First-principles data

crystal; symmetry; functional; density of states within about 0.2 eV of the Fermi level [states/eV per atom]; spin polarisation near the Fermi level [%]; shear modulus (Hill average) [GPa]; Young's modulus (Hill average) [GPa]; elastic constant C11 [GPa]; elastic constant C12 [GPa]
Ru2Co3Ni; P3m1; GGA-PBEsol; 1.087; -23.42; 126.9; 326.9; 448.5; 185.2